DFT results

At the GGA-PBEsol level, the band of the rock of CH3 bonded to N (mixed with the antisymmetric N-C stretch of CH3 bonded to N; the 4th highest in wavenumber of 4 such; one mode per cell) at the reacting site after the step SiMe3(NMe2) → SiMe3* + NMe2* on half a monolayer of O in threefold-hollow sites on Mo(110), 2×1 (cell area 1.1 nm²) (remark: such values missed their lab check in r2SCAN+rVV10; the product may have lower forms) shows a harmonic vibrational frequency of 996 cm^-1.

According to PBEsol + non-self-consistent spin-orbit coupling on rescaled r²SCAN geometries, a free-standing 0.45 nm thick (0001) film of Re in P63/mmc (2 atomic layers) has an electronic density of states at the Fermi energy, N(E_F) of 1.19 states/(eV atom).

At the HSE06-D3//r²SCAN+rVV10 level, Ti(OiPr)4 adsorbed on Ge(100)-(2×1), with one OH and one H on each dimer, and every OH on the same side of the row (coverage 0.39 per nm², reacted: TiC12H29O5 (with OH from the surface, on Ge)) (remark: not checked against measurements; other products may be lower) shows an adsorption energy of the reacted state relative to the gas-phase molecule (negative if exothermic) of -1.29 eV.

At the r²SCAN level, an In atom (bonded to 6 O; 3.77 Å from the defect) at an O vacancy holding one H (charge +1; as H on metal; the missing O was bonded to 4 In; nearest metals In at 2.1 Å, In at 2.2 Å, In at 2.2 Å, In at 2.4 Å and In at 3.8 Å) in amorphous ternary oxide containing indium and zinc in a mole ratio of 5 to 1 (remark: such values missed their lab check, which had only other elements; a learned potential made the glass; includes a lasting rearrangement of the glass) shows a ¹¹⁵In NMR quadrupolar coupling parameter C_Q of 140 MHz and a quadrupole asymmetry parameter η of 0.86.

At the r²SCAN+rVV10 level, the reaction Al-O + CH3OH → Al-OCH3 + H-O of one molecule with one Al-O bond in LaAlO3 glass (at one 1.78 Å bond picked for a low transition state and for a low product, with the attacked Al bonded to 4 O, and the leaving O to 3 Al and 1 La at angles of 91°, 92° and 175° to the bond, before the molecule comes) (remark: a learned potential made the glass) shows a net charge on the attacked Al by Bader partitioning of 2.47 e and a q_Bader(leaving O) of -1.65 e.

According to B3LYP-D4/C-PCM, the first intermediate in the aqueous cleavage of the Si-N bond of Si(NH2)3-NH2 (a cluster model of silicon nitride) by F⁻ (6 further explicit waters, etchant at 1 mol/L, associative path; at this point: adduct) has a Si-N bond distance (bond to the leaving group) of 1.829 Å, a Si–F distance to the incoming group of 1.885 Å and an angle of the new bond relative to the bond to the leaving group of 176 °.

At the r²SCAN level, Sb impurity in NiSi in Pnma, no. 62 (rich limits from the elemental reference phases or the onset of spontaneous vacancy formation, neglecting secondary compound phases) (remark: this method missed its lab check; this route is in doubt) shows an equilibrium E_a for Si-vacancy-assisted diffusion from the ground-state site, Ni-rich of 1.67 eV and a Si-rich equilibrium activation enthalpy of diffusion via V_Si, with its most stable site as the zero of energy of 2.62 eV.

According to RPBE//rev-vdW-DF2, the reaction Ti(CH3)Cl3* → Ti(CH2)Cl3* + H* on Al-terminated γ-TiAl(110) precovered with 6.6 C2H5 per nm² (surface cell area 1.37 nm²) (remark: the surface itself rearranges; an adsorbed state may be short-lived; the layer rearranges into a higher form than its reference, and a lower one may exist; may include a further rebuilding of the surface; the reactant is unbound in this method, so this means little) has an activation barrier relative to the adsorbed reactant of 3.66 eV.

According to PBE0-D3(BJ)//ωB97X-D3(BJ), the homogeneous gas-phase protolytic reaction between SiHBr3 and H2 producing SiH2Br2 and HBr has a Δ_rH(298 K) of 74.2 kJ mol⁻¹.

According to BEEF-vdW on rescaled rev-vdW-DF2 geometries, outward O diffusion at NiSi2(111) (Si-terminated) (adsorbate density 5.9 O nm⁻² (3/cell), subsurface-to-surface path of the weakest-bound atom between its lowest-energy sites, initial depth up to 2.58 Å, remaining adsorbates on the surface) (remark: not checked against measurements; the layer reconstructs the surface, and other reconstructions may be lower; a whole plane shifted sideways, so it may depend on the slab's size; the saddle leads to a state with a displaced host atom; not the effective barrier, as the route passes a lower minimum that would trap the atom) has a transition-state energy relative to the initial state, excluding zero-point energy of 0.13 eV.

At the ωB97M-V//r²SCAN+rVV10 level, the ligand transfer O* + GeF4 → O-GeF3* + F*, which hands F to a top Zn atom (originally bonded to 3 O) on clean wurtzite ZnO(10-10) surface (1.34 nm² surface cell) (remark: not checked against measurements; a higher saddle may lie on the way; the saddle covers only a later part of the step; the saddle covers only part of the step) shows an E_b,rev of 0.48 eV.

According to harmonic transition-state theory on RPBE//rev-vdW-DF2, loss of PF3 from adsorbed CoH(PF3)4, giving CoH(PF3)3* and PF3*, on Si-terminated CoSi2(111) already carrying 4.0 CH3 per nm² (surface cell area 1.49 nm²) (remark: the barrier may be too high, as the path starts above the reactants' lowest state; the layer rearranges into a higher form than its reference, and a lower one may exist; may be too fast, as any rise to the separated fragments isn't counted) has a log10(s_r) at 300 °C, with s_r the reactive sticking coefficient without blocking by the layer of -29.4.

At the ωB97X-D3(BJ) level, an intermediate in the gas-phase formation of RhClF5 and SiCl3F from RhF6 and SiCl4 via ligand exchange (quartet state, no reacting bonds besides the old Rh-F and the new Si-F) shows a r(Si–F) for the bond made in the reaction of 1.65 Å and a Mayer bond order (MBO) of the Si–F bond created during the reaction of 0.87.

At the DFT-LDA level, Zn/Zr co-doped rocksalt Al0.75Sc0.25N with 2.08% Zn and 2.08% Zr on the cation sites (σ = 0, single SQS configuration, Al34Sc12ZrZnN48) (remark: the same calculation in r2SCAN+rVV10 missed its lab check) shows an energy relative to the wurtzite-type (B4) structure of 63.3 meV per formula unit.

At the HSE level, interstitial O at the interfaces of SiO2 with both polar surfaces of 4H-SiC (0.3 Å inside 4H-SiC at interface 1 with SiO2 (Si face, (0001)), bonds to 1 C plus 1 Si in the 0 charge state and to 4 Si in the -2 charge state) (remark: one site in one model; its depth differs with its charge) shows a total spin magnetic moment (q = -2) of 0.00 Bohr magnetons, a nearest-neighbour distance of the O atom (O–Si), q = -2 of 1.766 Å and an intrinsic atomic orbital (IAO) partial charge of O in charge state -2 of -0.91 e.

At the HSE06//r²SCAN+rVV10 level, the reaction O(g) → O(surface) on O/4H-SiC(11-20) at 0.9 O per nm², starting from the bare surface (1.07 nm² surface cell) (remark: r2SCAN+rVV10 missed its lab check on metals; a rebuilt layer, which a real surface needn't reach; this coverage is unstable against its neighbours, or a lower structure was missed) shows an avg. reaction energy, zero to current coverage of -5.31 eV.